First-principles data

| Compound | Space group | System | Method | Remark | FWHM at 0 K of the luminescence from electron capture by a centre of charge +1 [eV] |
|---|---|---|---|---|---|
| monoclinic HfO2 | P21/c | Sn on Hf's site next to a vacancy of O, on the O site with 3 Hf neighbours at a mean 2.08 Å, net spin 1 μB at charge +1 and 0 μB at charge 0 | HSE06 | one charge is never the lowest (negative U); such values missed their lab check | 0.49 |